Simulation summary

formula  case  functional  remark  result
slab model of the monoclinic HfO2 (-111) surface (P21/c, free-standing, 6 cation layers)  2 H2O adsorbed per face, 2 La for Hf and 1 O vacancy per 44 Å² cell, dopants in the middle layers  r2SCAN+rVV10  not checked against measurements; sensitive to the arrangement of H; the k-mesh can miss a band edge  ionization energy of the surface with the higher vacuum level 6.65 eV; IP (surface with the lower vacuum level) 6.33 eV; electron affinity of the surface with the higher vacuum level 2.82 eV; EEA on the low-vacuum-level side of the slab 2.50 eV; calculated bandgap energy (counting any surface states) 3.8 eV
unsupported (011) nanosheet comprising 8 cationic layers of orthorhombic Pca21-HfO2  polar axis along c, 1×2 cell, OH⁻ added to the positive face and H⁺ to the negative face, 3 of each per 74 Å² cell  one-shot HSE06 on r2SCAN+rVV10 orbitals and geometries  this method missed its lab check; it may have no barrier to the lower form; sensitive to the arrangement of H; only metastable; the k-mesh can miss a band edge  ionization energy (IE) from the bulk VBM at the face with positive polarization charge 7.65 eV; ionization energy (IE) from the bulk VBM at the face with negative polarization charge 7.49 eV